Simulation summary

At the GGA-PBEsol level, Cu incorporated on the Zn sublattice (CuZn) (site 7 of 7) in monoclinic ordered Mg0.125Zn0.875O (Pm) (with 7.14% copper) shows a calculated largest gap near EF of 0.270 eV and a calculated electronic gap between occupied and empty levels of 0.000 eV.
According to GGA-PBEsol, the (100) surface of Sr2MgB2O6 (C2/m) (7.9 Å film) has a γ_surf of 1.0 J/m².
At the PBE0 level, trigonal silicon(IV) sulfide (P3221) shows a calculated energy band gap of 4.1 eV.
At the GGA-PBEsol level, the (110) surface of rutile TiO2 (P42/mnm) (13.0 Å film) shows a γ_surf of 0.5 J/m². As measured, TiO2 (rutile, P42/mnm) has a mean surface energy of 2.2 J/m² (anhydrous surface).
According to MACE-MPA-0+D3(BJ) (machine-learned potential), the (10-11) surface of trigonal Te (P3221) (8.4 Å film) (remark: doubtful) has a γ_surf of 0.4 J/m².
According to r²SCANh, a neutral Zn-on-Te antisite (next to 1 Cd and 3 Zn) in CdZnTe2 (P3m1) (36-atom cell) has a calculated electronic gap between occupied and empty levels of 0.918 eV, a total magnetization of the cell of 2 μB and a highest spin moment of any atom of 0.203 μB.
According to GGA-PBEsol, tetragonal InLa (I4/mmm) has a density of 7.280 g cm⁻³, a nearest-neighbor distance averaged over all atoms of 3.270 angstrom, a cell parameter a of 7.186 angstrom, a lattice constant c of 8.966 angstrom and an average distance from La to its 12 nearest neighbors of 3.476 angstrom.
According to WC, hexagonal Bi2CoHf6 (P-62m) has a calculated energy band gap of 0.0 eV.